Relaxed structures from a DFT study of Si on S's site in free-standing monolayer GaS

They can include metastable forms and reference structures, such as a clean host or a free molecule. Learned potentials proposed many of the starting structures, and made any amorphous part.

A slab (Ga72S71Si, charge +1, net moment 1 μB), relaxed in HSE06:
144
Lattice="21.5908 0 0 -10.7954 18.6982 0 0 0 21" pbc="T T F"
S 3.669 2.062 8.099
S 1.818 5.274 8.116
S -8.947 17.606 8.099
S 8.937 17.604 8.115
S 7.236 2.074 8.178
S 10.809 2.075 8.202
S 14.393 2.075 8.216
S 17.969 2.051 8.245
S -1.787 5.227 8.247
S 5.404 5.199 8.219
S 9.008 5.195 8.189
S 12.603 5.192 8.207
S 16.203 5.188 8.247
S -3.596 8.313 8.216
S 3.61 8.347 8.186
S 7.203 8.314 8.188
S 10.802 8.307 8.194
S 14.4 8.305 8.206
S -5.388 11.416 8.202
S -1.796 11.422 8.213
S 1.796 11.431 8.207
S 5.394 11.429 8.194
S 8.996 11.42 8.187
S 12.6 11.416 8.189
S -7.174 14.511 8.178
S -3.591 14.539 8.198
S 0.002 14.542 8.207
S 3.593 14.544 8.206
S 7.171 14.514 8.186
S 10.794 14.534 8.218
S -5.402 17.662 8.224
S -1.792 17.655 8.198
S 1.805 17.659 8.212
S 0.001 8.303 8.253
S 5.405 17.662 8.251
S 0.053 2.047 9.209
Ga 5.453 3.096 9.248
Ga -8.951 15.544 9.247
Ga 3.579 0.012 9.251
Ga 7.214 0.003 9.264
Ga 14.381 0 9.294
Ga 9.017 3.123 9.263
Ga 12.588 3.12 9.279
Ga 16.144 3.118 9.314
Ga 19.599 3.227 9.306
Ga 2.215 3.355 9.32
Ga 0.054 6.236 9.316
Ga 7.221 6.244 9.26
Ga 10.798 6.235 9.265
Ga 14.38 6.241 9.285
Ga -3.624 6.274 9.314
Ga 3.619 6.294 9.257
Ga 9.002 9.345 9.258
Ga 12.594 9.345 9.265
Ga -1.805 9.36 9.295
Ga 1.816 9.368 9.282
Ga 5.416 9.362 9.264
Ga 16.187 9.353 9.279
Ga 7.195 12.443 9.263
Ga 10.798 12.439 9.259
Ga 14.399 12.444 9.263
Ga -3.596 12.466 9.273
Ga 0 12.47 9.278
Ga 3.599 12.465 9.272
Ga 8.954 15.534 9.255
Ga -5.392 15.566 9.264
Ga -1.797 15.58 9.271
Ga 1.795 15.58 9.278
Ga 5.39 15.558 9.281
Ga 10.797 18.219 9.319
Ga 0.001 18.696 9.273
Ga 7.22 18.65 9.315
Si 0.011 2.073 11.469
Ga 3.562 0.022 11.732
Ga 7.205 0.008 11.723
Ga 10.787 -0.002 11.736
Ga 5.429 3.102 11.723
Ga 9.004 3.123 11.725
Ga 12.572 3.121 11.742
Ga 7.218 6.244 11.718
Ga 10.791 6.238 11.728
Ga 14.368 6.248 11.747
Ga 3.619 6.292 11.732
Ga 9 9.347 11.722
Ga 1.817 9.369 11.744
Ga 5.416 9.363 11.725
Ga 12.588 9.35 11.728
Ga 16.178 9.366 11.742
Ga 7.194 12.443 11.725
Ga 10.796 12.442 11.718
Ga -3.601 12.474 11.736
Ga -0.002 12.473 11.74
Ga 3.599 12.466 11.736
Ga 14.392 12.455 11.725
Ga 8.956 15.535 11.731
Ga -8.969 15.562 11.721
Ga -5.401 15.571 11.723
Ga -1.802 15.584 11.732
Ga 1.792 15.579 11.74
Ga 5.389 15.557 11.743
Ga 14.371 -0.001 11.753
Ga 16.12 3.122 11.779
Ga 2.047 3.311 11.768
Ga 0.029 6.234 11.787
Ga 17.95 6.293 11.779
Ga -1.81 9.369 11.754
Ga 10.751 18.39 11.767
Ga 7.21 18.672 11.785
Ga 19.544 3.259 11.884
S 7.219 2.079 12.799
S 10.786 2.077 12.803
S 14.35 2.072 12.837
S 5.406 5.198 12.757
S 8.998 5.197 12.796
S 12.582 5.197 12.808
S 16.172 5.206 12.823
S 0.004 8.326 12.801
S 3.623 8.349 12.812
S 7.204 8.313 12.793
S 10.794 8.311 12.794
S 14.385 8.32 12.808
S -3.616 8.351 12.838
S -5.402 11.436 12.803
S -1.802 11.441 12.812
S 1.798 11.438 12.809
S 5.399 11.427 12.8
S 8.998 11.419 12.793
S 12.593 11.424 12.796
S -7.188 14.523 12.798
S -0.007 14.547 12.805
S 3.589 14.539 12.808
S 7.177 14.504 12.811
S 10.796 14.534 12.756
S -3.603 14.551 12.8
S 5.386 17.648 12.799
S -5.415 17.67 12.754
S -1.808 17.659 12.8
S 1.786 17.655 12.811
S 3.658 2.076 12.86
S 17.901 2.058 12.894
S -1.828 5.282 12.895
S 1.852 5.291 12.901
S -8.965 17.61 12.858
S 8.939 17.566 12.899

A slab (Ga72S71Si, charge +1, net moment 1 μB), relaxed in HSE06:
144
Lattice="21.5908 0 0 -10.7954 18.6982 0 0 0 21" pbc="T T F"
S 3.761 2.045 7.868
S 0.162 2.051 7.888
S 1.801 5.297 8.02
S -8.911 17.579 8.021
S 7.277 2.073 8.091
S 5.423 5.215 8.094
S 9.028 5.198 8.138
S 7.208 8.324 8.136
S 3.609 8.35 8.129
S -7.166 14.495 8.103
S -3.566 14.512 8.144
S 10.785 14.525 8.128
S -5.327 17.62 8.063
S -1.745 17.647 8.14
S 10.855 2.077 8.173
S 12.628 5.191 8.207
S -0.006 8.296 8.213
S 10.81 8.307 8.165
S 14.412 8.286 8.207
S -5.374 11.386 8.176
S -1.788 11.398 8.192
S 1.803 11.431 8.175
S 5.401 11.442 8.162
S 8.994 11.425 8.154
S 12.604 11.407 8.156
S 0.025 14.535 8.176
S 7.188 14.547 8.175
S 3.614 14.557 8.195
S 1.842 17.669 8.207
S 8.931 17.651 8.198
S 14.474 2.09 8.286
S 16.227 5.171 8.302
S -3.575 8.245 8.259
S 5.429 17.69 8.27
S 18.105 2.112 8.414
S -1.772 5.099 8.37
Ga 2.026 3.16 8.911
Ga -10.719 18.67 8.887
Ga 3.679 0.022 9.042
Ga 5.45 3.106 9.1
Ga 3.615 6.258 9.148
Ga 10.819 0.001 9.243
Ga 9.037 3.122 9.203
Ga 7.218 6.241 9.184
Ga 10.805 6.235 9.237
Ga 9.002 9.346 9.219
Ga 12.599 9.34 9.242
Ga 1.814 9.354 9.235
Ga 5.411 9.359 9.212
Ga -7.181 12.438 9.214
Ga -3.585 12.449 9.239
Ga 10.8 12.445 9.212
Ga 0.008 12.461 9.248
Ga 3.604 12.467 9.242
Ga 7.199 12.46 9.233
Ga 9.001 15.537 9.233
Ga 12.625 15.52 9.153
Ga -5.374 15.559 9.17
Ga -1.78 15.574 9.22
Ga -3.555 18.694 9.161
Ga 14.403 0.003 9.322
Ga -1.489 2.975 9.264
Ga 12.617 3.123 9.281
Ga 0.045 6.225 9.273
Ga 14.395 6.233 9.306
Ga -1.79 9.341 9.29
Ga 16.202 9.328 9.275
Ga 1.809 15.583 9.26
Ga 5.406 15.577 9.278
Ga 17.991 0.017 9.377
Ga 16.232 3.133 9.408
Ga 18.003 6.203 9.384
Si -0.359 2.327 11.37
Ga 1.904 3.218 11.355
Ga 3.6 0.044 11.502
Ga 10.714 18.616 11.494
Ga 7.185 0.007 11.622
Ga 5.371 3.108 11.57
Ga 7.194 6.234 11.645
Ga 3.604 6.252 11.616
Ga -5.409 15.59 11.63
Ga 12.589 15.557 11.61
Ga 10.772 0.001 11.706
Ga 8.969 3.122 11.664
Ga 12.533 3.126 11.739
Ga 0.019 6.23 11.743
Ga 10.77 6.24 11.7
Ga 5.401 9.348 11.675
Ga 8.988 9.346 11.682
Ga -1.805 9.363 11.748
Ga 1.807 9.353 11.697
Ga 12.577 9.359 11.704
Ga 16.165 9.383 11.735
Ga -3.605 12.476 11.701
Ga -0.005 12.468 11.71
Ga 3.594 12.458 11.705
Ga 7.192 12.452 11.697
Ga 10.791 12.455 11.675
Ga 14.383 12.48 11.678
Ga 8.981 15.528 11.693
Ga -1.809 15.586 11.681
Ga 1.786 15.578 11.722
Ga 5.384 15.56 11.739
Ga 14.341 6.26 11.769
Ga 17.905 6.292 11.839
Ga 3.563 18.692 11.78
Ga 7.157 18.692 11.841
Ga 16.078 3.158 11.867
S -9.04 17.724 12.535
S 3.516 2.09 12.591
S -5.455 17.693 12.644
S 7.144 2.08 12.684
Ga 19.583 3.163 12.723
S 1.834 5.135 12.677
S 5.38 5.17 12.662
S 8.965 5.192 12.741
S 3.606 8.296 12.737
S 7.19 8.298 12.737
S 10.812 14.548 12.73
S -7.212 14.578 12.716
S -3.625 14.569 12.736
S 9.038 17.646 12.739
S -1.842 17.667 12.738
S 10.734 2.077 12.776
S 12.545 5.204 12.808
S 0.014 8.312 12.791
S 10.778 8.317 12.764
S 14.366 8.344 12.807
S -3.631 8.379 12.842
S -1.807 11.447 12.789
S 1.796 11.422 12.773
S 5.397 11.415 12.76
S 8.998 11.424 12.752
S 12.588 11.444 12.754
S -5.418 11.467 12.774
S -0.022 14.546 12.772
S 3.583 14.527 12.789
S 7.198 14.525 12.789
S 1.757 17.649 12.806
S 14.29 2.074 12.859
S 16.124 5.237 12.908
S 5.363 17.623 12.85
S -1.855 5.39 13.021
S 17.716 2.004 13.132

A slab (Ga72S71Si), relaxed in HSE06:
144
Lattice="21.5908 0 0 -10.7954 18.6982 0 0 0 21" pbc="T T F"
S 3.603 2.074 8.216
S 7.2 2.075 8.182
S 10.796 2.074 8.173
S 14.393 2.075 8.184
S 17.991 2.075 8.221
S -1.798 5.197 8.22
S 1.798 5.199 8.216
S 5.395 5.192 8.19
S 8.996 5.193 8.169
S 12.596 5.193 8.17
S 16.197 5.192 8.192
S -3.597 8.313 8.183
S 0 8.301 8.212
S 3.598 8.314 8.183
S 7.196 8.311 8.169
S 10.796 8.311 8.163
S 14.396 8.31 8.17
S -5.394 11.429 8.173
S -1.797 11.425 8.187
S 1.798 11.426 8.187
S 5.395 11.429 8.173
S 8.996 11.428 8.17
S 12.596 11.428 8.17
S -7.193 14.543 8.183
S -3.598 14.545 8.187
S 0.001 14.543 8.185
S 3.6 14.546 8.188
S 7.195 14.543 8.184
S 10.796 14.547 8.192
S -8.993 17.659 8.22
S -5.405 17.664 8.211
S -1.8 17.659 8.187
S 1.802 17.659 8.188
S 5.407 17.664 8.213
S 8.993 17.659 8.22
S 0.001 2.078 8.355
Ga 10.796 0.001 9.248
Ga 9.001 3.117 9.239
Ga 12.591 3.117 9.24
Ga 7.201 6.235 9.239
Ga 10.796 6.234 9.232
Ga 14.391 6.235 9.241
Ga 8.998 9.349 9.232
Ga 12.594 9.349 9.232
Ga -5.4 9.353 9.239
Ga 5.402 9.353 9.239
Ga -7.195 12.461 9.239
Ga -3.598 12.465 9.248
Ga 3.6 12.465 9.248
Ga 7.196 12.461 9.24
Ga 10.796 12.461 9.241
Ga 3.596 0.002 9.289
Ga 7.201 0.003 9.258
Ga 14.391 0.003 9.26
Ga 17.996 0.002 9.292
Ga 1.85 3.146 9.329
Ga 5.411 3.117 9.262
Ga 16.181 3.117 9.264
Ga 19.746 3.144 9.334
Ga -3.605 6.243 9.263
Ga 0.001 6.23 9.289
Ga 3.605 6.243 9.262
Ga -1.803 9.351 9.259
Ga 1.804 9.351 9.258
Ga 0.001 12.466 9.252
Ga -8.99 15.571 9.263
Ga -5.398 15.577 9.259
Ga -1.798 15.582 9.252
Ga 1.799 15.582 9.252
Ga 5.399 15.578 9.26
Ga 8.991 15.571 9.264
Ga 10.796 18.644 9.334
Ga 7.209 0.002 11.719
Ga 10.796 0 11.71
Ga 14.382 0.002 11.721
Ga 5.453 3.121 11.721
Ga 9.013 3.119 11.699
Ga 12.578 3.119 11.7
Ga 16.137 3.121 11.724
Ga 7.21 6.24 11.7
Ga 10.796 6.237 11.693
Ga 14.381 6.24 11.702
Ga 3.63 6.278 11.721
Ga 17.96 6.279 11.723
Ga 9 9.347 11.693
Ga 12.592 9.347 11.693
Ga -1.806 9.358 11.72
Ga 1.807 9.359 11.72
Ga 5.409 9.362 11.7
Ga 16.183 9.362 11.7
Ga 7.192 12.449 11.7
Ga 14.4 12.45 11.7
Ga -3.598 12.465 11.71
Ga 0.001 12.469 11.713
Ga 3.599 12.465 11.71
Ga 10.796 12.451 11.701
Ga 8.973 15.531 11.724
Ga 12.619 15.531 11.723
Ga -5.393 15.571 11.72
Ga -1.796 15.58 11.713
Ga 1.797 15.58 11.713
Ga 5.394 15.571 11.721
Ga 3.603 -0.002 11.752
Ga 1.955 3.206 11.824
Ga 19.637 3.206 11.831
Ga 0.001 6.237 11.752
Ga 10.796 18.519 11.831
Ga 7.193 18.696 11.755
Si 0.001 2.078 12.421
S 3.707 2.077 12.834
S 7.241 2.078 12.787
S 10.795 2.078 12.775
S 14.349 2.078 12.789
S 17.883 2.076 12.836
S 5.421 5.207 12.777
S 9.005 5.198 12.764
S 12.586 5.198 12.765
S 16.171 5.207 12.779
S -1.852 5.29 12.835
S 1.853 5.288 12.834
S -3.621 8.349 12.789
S 0.001 8.33 12.787
S 3.622 8.348 12.787
S 7.205 8.316 12.764
S 10.796 8.31 12.761
S 14.387 8.316 12.765
S -5.397 11.427 12.775
S -1.799 11.435 12.781
S 1.8 11.435 12.781
S 5.398 11.426 12.775
S 8.996 11.417 12.765
S 12.596 11.417 12.765
S -7.174 14.504 12.788
S -3.591 14.539 12.781
S 0 14.543 12.781
S 3.591 14.539 12.781
S 7.176 14.504 12.789
S 10.796 14.517 12.779
S -8.94 17.565 12.834
S -5.38 17.65 12.786
S 5.381 17.649 12.789
S 8.941 17.565 12.837
S -1.792 17.655 12.78
S 1.792 17.655 12.781

A slab (Ga72S71Si, charge -1, net moment 1 μB), relaxed in r2SCAN+rVV10:
144
Lattice="21.4627 0 0 -10.7314 18.5873 0 0 0 21" pbc="T T F"
S 10.732 2.062 8.139
S 8.94 5.161 8.137
S 12.523 5.161 8.138
S 7.152 8.259 8.137
S 10.732 8.261 8.13
S 14.312 8.259 8.137
S -5.362 11.361 8.139
S 5.363 11.361 8.139
S 8.943 11.362 8.137
S 12.52 11.362 8.137
S 3.566 2.063 8.2
S 7.153 2.063 8.152
S 14.312 2.063 8.153
S 17.901 2.065 8.206
S -1.781 5.151 8.204
S 1.781 5.153 8.2
S 5.356 5.157 8.163
S 16.107 5.157 8.164
S 0.001 8.246 8.186
S -3.573 8.26 8.153
S 3.574 8.26 8.152
S -1.786 11.356 8.153
S 1.787 11.356 8.153
S -7.153 14.461 8.152
S -3.578 14.46 8.153
S 0.001 14.457 8.151
S 3.579 14.46 8.153
S 7.154 14.461 8.153
S 10.732 14.468 8.164
S -8.949 17.567 8.204
S -5.378 17.562 8.186
S -1.791 17.555 8.153
S 1.793 17.555 8.153
S 5.379 17.562 8.187
S 8.95 17.568 8.203
S 0.001 2.065 8.371
Ga 7.152 0.003 9.237
Ga 10.732 0 9.221
Ga 14.312 0.004 9.237
Ga 5.36 3.089 9.246
Ga 8.943 3.095 9.214
Ga 12.522 3.095 9.214
Ga 16.104 3.089 9.247
Ga -3.566 6.194 9.247
Ga 3.567 6.195 9.246
Ga 7.148 6.192 9.216
Ga 10.732 6.194 9.206
Ga 14.315 6.192 9.217
Ga -5.362 9.294 9.214
Ga -1.789 9.289 9.237
Ga 1.79 9.29 9.237
Ga 5.364 9.294 9.214
Ga 8.942 9.294 9.206
Ga 12.522 9.294 9.206
Ga -7.152 12.394 9.214
Ga -3.577 12.391 9.221
Ga 0 12.39 9.225
Ga 3.578 12.392 9.221
Ga 7.153 12.394 9.214
Ga 10.732 12.399 9.217
Ga -8.938 15.499 9.246
Ga -5.369 15.49 9.237
Ga -1.789 15.49 9.225
Ga 1.79 15.49 9.225
Ga 5.37 15.491 9.237
Ga 8.939 15.5 9.246
Ga 3.562 0.009 9.286
Ga 17.902 0.009 9.288
Ga 0 6.178 9.286
Ga 1.829 3.121 9.392
Ga 19.639 3.12 9.401
Ga 10.731 18.544 9.4
Ga 10.732 6.197 11.642
Ga -5.37 9.303 11.65
Ga 5.37 9.303 11.65
Ga 8.944 9.293 11.642
Ga 12.519 9.293 11.642
Ga -7.148 12.383 11.65
Ga 3.57 0.005 11.729
Ga 7.162 0.002 11.673
Ga 10.732 -0.001 11.659
Ga 14.302 0.002 11.674
Ga 17.894 0.003 11.73
Ga 5.394 3.09 11.68
Ga 8.954 3.097 11.65
Ga 12.51 3.097 11.65
Ga 16.07 3.09 11.682
Ga -3.584 6.223 11.681
Ga 0.001 6.186 11.729
Ga 3.583 6.223 11.681
Ga 7.156 6.197 11.652
Ga 14.308 6.197 11.653
Ga -1.793 9.298 11.674
Ga 1.794 9.299 11.674
Ga -3.576 12.392 11.659
Ga 0 12.393 11.662
Ga 3.577 12.392 11.659
Ga 7.148 12.383 11.65
Ga 10.732 12.39 11.652
Ga -8.922 15.469 11.681
Ga -5.364 15.482 11.674
Ga -1.787 15.489 11.662
Ga 1.788 15.489 11.662
Ga 5.364 15.482 11.674
Ga 8.923 15.47 11.681
Ga 1.819 3.113 11.848
Ga 19.645 3.115 11.859
Ga 10.732 18.553 11.858
S 7.199 2.066 12.746
S 10.732 2.065 12.73
S 14.264 2.066 12.747
S 5.384 5.174 12.737
S 8.951 5.166 12.72
S 12.512 5.166 12.721
S 16.079 5.174 12.739
S -3.6 8.299 12.746
S 3.6 8.299 12.746
S 7.161 8.266 12.72
S 10.732 8.261 12.716
S 14.302 8.266 12.721
S -5.365 11.359 12.73
S -1.788 11.37 12.738
S 1.789 11.37 12.738
S 5.366 11.359 12.73
S 8.942 11.35 12.721
S 12.521 11.351 12.72
S -7.132 14.418 12.746
S 7.133 14.418 12.746
S 10.732 14.436 12.738
S -3.567 14.451 12.738
S 0 14.457 12.735
S 3.568 14.451 12.738
S -1.778 17.549 12.738
S 1.779 17.549 12.738
S 3.687 2.06 12.812
S 17.776 2.059 12.813
S -1.838 5.262 12.814
S 1.838 5.259 12.812
S 0.001 8.291 12.751
S -8.882 17.462 12.813
S -5.339 17.539 12.751
S 5.339 17.539 12.752
S 8.883 17.462 12.815
Si 0.003 2.066 12.87

A slab (Ga72S71Si, charge -1, net moment 1 μB), relaxed in HSE06:
144
Lattice="21.5908 0 0 -10.7954 18.6982 0 0 0 21" pbc="T T F"
S 7.195 2.075 8.144
S 10.796 2.074 8.131
S 14.397 2.075 8.145
S 8.994 5.192 8.129
S 12.598 5.192 8.13
S -3.595 8.31 8.144
S 3.595 8.31 8.144
S 7.195 8.309 8.129
S 10.796 8.31 8.123
S 14.397 8.309 8.13
S -5.394 11.429 8.131
S -1.797 11.424 8.145
S 1.798 11.425 8.145
S 5.395 11.429 8.131
S 8.996 11.43 8.129
S 12.595 11.43 8.129
S -7.195 14.547 8.144
S -3.599 14.546 8.145
S 0 14.543 8.143
S 3.6 14.546 8.145
S 7.196 14.547 8.145
S -1.802 17.659 8.145
S 1.803 17.659 8.146
S 3.586 2.077 8.191
S 18.006 2.077 8.194
S -1.792 5.183 8.193
S 1.792 5.183 8.192
S 5.389 5.189 8.154
S 16.203 5.188 8.156
S 0 8.297 8.176
S 10.796 14.554 8.155
S -9.002 17.671 8.193
S -5.409 17.666 8.176
S 5.41 17.667 8.178
S 9.002 17.672 8.193
S 0 2.078 8.359
Ga 7.194 0.003 9.22
Ga 10.796 0 9.205
Ga 14.397 0.003 9.221
Ga 5.391 3.107 9.228
Ga 8.996 3.114 9.197
Ga 12.596 3.114 9.198
Ga 16.201 3.108 9.23
Ga -3.587 6.231 9.229
Ga 3.587 6.231 9.228
Ga 7.191 6.229 9.2
Ga 10.796 6.232 9.19
Ga 14.4 6.229 9.201
Ga -5.395 9.35 9.198
Ga -1.8 9.345 9.22
Ga 1.801 9.345 9.219
Ga 5.396 9.35 9.197
Ga 8.995 9.35 9.19
Ga 12.596 9.35 9.19
Ga -7.195 12.468 9.198
Ga -3.598 12.466 9.205
Ga 0 12.465 9.209
Ga 3.599 12.466 9.205
Ga 7.196 12.468 9.198
Ga 10.796 12.473 9.2
Ga -8.992 15.592 9.229
Ga -5.402 15.583 9.22
Ga -1.8 15.582 9.209
Ga 1.801 15.582 9.21
Ga 5.402 15.583 9.221
Ga 8.992 15.593 9.229
Ga 3.584 0.009 9.267
Ga 18.008 0.009 9.269
Ga 0 6.215 9.267
Ga 1.837 3.138 9.379
Ga 19.756 3.138 9.38
Ga 10.795 18.656 9.38
Ga 8.997 9.349 11.65
Ga 3.592 0.004 11.734
Ga 7.205 0.002 11.68
Ga 10.796 -0.001 11.667
Ga 14.387 0.002 11.682
Ga 17.999 0.004 11.736
Ga 5.425 3.108 11.686
Ga 9.007 3.115 11.657
Ga 12.584 3.115 11.658
Ga 16.166 3.108 11.688
Ga 0 6.225 11.734
Ga 7.198 6.233 11.659
Ga 10.796 6.234 11.65
Ga 14.393 6.234 11.66
Ga -3.605 6.26 11.688
Ga 3.605 6.26 11.686
Ga 12.594 9.349 11.65
Ga -5.401 9.359 11.657
Ga -1.804 9.355 11.681
Ga 1.805 9.355 11.68
Ga 5.402 9.359 11.657
Ga -7.19 12.457 11.657
Ga -3.597 12.466 11.666
Ga 0 12.468 11.67
Ga 3.598 12.466 11.666
Ga 7.191 12.457 11.657
Ga 10.796 12.464 11.66
Ga -8.975 15.563 11.687
Ga -5.395 15.575 11.681
Ga -1.797 15.581 11.67
Ga 1.798 15.581 11.67
Ga 5.396 15.575 11.682
Ga 8.976 15.563 11.688
Ga 1.832 3.135 11.862
Ga 19.759 3.136 11.863
Ga 10.796 18.66 11.863
S 7.241 2.078 12.744
S 10.796 2.078 12.729
S 14.35 2.078 12.746
S 5.416 5.205 12.735
S 9.004 5.197 12.719
S 12.587 5.197 12.72
S 16.175 5.205 12.737
S -3.621 8.349 12.744
S 0 8.342 12.75
S 3.621 8.348 12.744
S 7.203 8.315 12.719
S 10.796 8.31 12.715
S 14.388 8.316 12.72
S -5.397 11.427 12.729
S -1.799 11.438 12.737
S 1.8 11.438 12.737
S 5.398 11.427 12.729
S 8.995 11.419 12.719
S 12.596 11.419 12.719
S -7.175 14.505 12.745
S -3.588 14.537 12.737
S 0 14.543 12.736
S 3.589 14.537 12.738
S 7.176 14.505 12.745
S 10.796 14.522 12.736
S -5.37 17.644 12.75
S -1.789 17.654 12.737
S 1.789 17.654 12.738
S 3.711 2.07 12.812
S 17.881 2.07 12.813
S -1.848 5.295 12.812
S 1.849 5.294 12.811
S -8.933 17.567 12.812
S 5.371 17.644 12.751
S 8.935 17.567 12.813
Si 0 2.078 12.877

A slab (Ga72S71Si, charge -2), relaxed in r2SCAN+rVV10:
144
Lattice="21.4627 0 0 -10.7314 18.5873 0 0 0 21" pbc="T T F"
S 7.147 2.063 7.89
S 10.732 2.064 7.873
S 14.316 2.063 7.886
S 5.352 5.155 7.898
S 8.938 5.162 7.876
S 12.525 5.162 7.876
S 16.111 5.156 7.896
S 0 8.247 7.914
S -3.571 8.256 7.889
S 3.571 8.256 7.889
S 7.151 8.257 7.876
S 10.732 8.261 7.869
S 14.313 8.258 7.876
S -5.363 11.36 7.874
S -1.787 11.355 7.884
S 1.788 11.355 7.883
S 5.365 11.36 7.872
S 8.944 11.364 7.875
S 12.52 11.364 7.876
S -7.155 14.465 7.888
S -3.58 14.46 7.884
S 0 14.457 7.879
S 3.58 14.46 7.881
S 7.157 14.465 7.886
S 10.732 14.473 7.895
S -5.378 17.562 7.915
S -1.792 17.556 7.883
S 1.793 17.556 7.882
S 5.379 17.563 7.912
S 3.549 2.067 7.952
S 17.915 2.067 7.954
S -1.775 5.138 7.953
S 1.776 5.138 7.954
S -8.958 17.58 7.954
S 8.959 17.58 7.95
S 0.001 2.066 8.071
Ga 12.528 3.091 8.949
Ga 10.732 6.192 8.943
Ga 5.357 9.291 8.949
Ga 8.94 9.296 8.943
Ga 12.524 9.296 8.943
Ga -7.152 12.402 8.95
Ga 3.578 12.392 8.95
Ga 7.153 12.401 8.948
Ga 3.557 0.013 9.032
Ga 7.144 0.002 8.971
Ga 10.732 0 8.951
Ga 14.319 0.002 8.968
Ga 17.907 0.012 9.03
Ga 5.34 3.084 8.988
Ga 8.936 3.092 8.95
Ga 16.122 3.084 8.985
Ga -3.552 6.18 8.986
Ga 0 6.172 9.032
Ga 3.553 6.181 8.987
Ga 7.137 6.186 8.955
Ga 14.327 6.186 8.954
Ga -5.356 9.29 8.95
Ga -1.785 9.283 8.971
Ga 1.785 9.283 8.97
Ga -3.577 12.392 8.952
Ga 0 12.389 8.954
Ga 10.732 12.412 8.953
Ga -8.943 15.518 8.985
Ga -5.373 15.498 8.97
Ga -1.791 15.491 8.954
Ga 1.791 15.491 8.952
Ga 5.373 15.498 8.967
Ga 8.944 15.52 8.984
Ga -0.001 0.002 9.203
Ga -1.786 3.098 9.204
Ga 1.79 3.098 9.202
Ga 7.153 0.002 11.408
Ga 10.732 -0.001 11.388
Ga 14.31 0.002 11.406
Ga 5.354 3.079 11.421
Ga 8.945 3.092 11.386
Ga 12.519 3.092 11.384
Ga 16.108 3.08 11.418
Ga -3.555 6.195 11.419
Ga 3.556 6.195 11.42
Ga 7.141 6.188 11.39
Ga 10.732 6.194 11.379
Ga 14.323 6.188 11.39
Ga -5.361 9.298 11.385
Ga -1.789 9.291 11.408
Ga 1.79 9.291 11.408
Ga 5.362 9.298 11.384
Ga 8.942 9.294 11.378
Ga 12.522 9.295 11.378
Ga -7.148 12.393 11.385
Ga -3.576 12.392 11.389
Ga 0 12.391 11.39
Ga 3.577 12.392 11.387
Ga 7.149 12.393 11.383
Ga 10.732 12.407 11.389
Ga -8.932 15.507 11.418
Ga -5.368 15.49 11.408
Ga -1.789 15.49 11.39
Ga 1.789 15.489 11.389
Ga 5.368 15.49 11.404
Ga 8.933 15.509 11.417
Ga 3.563 0.01 11.475
Ga 17.901 0.008 11.473
Ga 0 6.179 11.475
Ga -0.001 0.195 11.68
Ga -1.62 3 11.681
Ga 1.621 3 11.678
S 3.663 2.054 12.546
S 7.19 2.066 12.477
S 10.732 2.064 12.46
S 14.273 2.065 12.476
S 17.8 2.054 12.542
S -1.821 5.243 12.544
S 1.821 5.242 12.543
S 5.376 5.169 12.477
S 8.948 5.165 12.454
S 12.515 5.165 12.453
S 16.087 5.169 12.476
S -3.595 8.291 12.477
S 0 8.3 12.492
S 3.596 8.292 12.477
S 7.159 8.264 12.453
S 10.732 8.261 12.451
S 14.304 8.264 12.454
S -5.365 11.359 12.46
S -1.789 11.371 12.466
S 1.79 11.372 12.465
S 5.366 11.36 12.459
S 8.942 11.354 12.452
S 12.521 11.354 12.453
S -7.137 14.426 12.477
S -3.566 14.45 12.466
S 3.567 14.45 12.463
S 7.137 14.426 12.473
S 10.731 14.446 12.475
S 0.001 14.457 12.461
S -8.89 17.486 12.542
S -5.332 17.535 12.492
S -1.777 17.549 12.466
S 1.778 17.549 12.464
S 5.332 17.535 12.488
S 8.89 17.486 12.543
Si 0.001 2.066 13.131
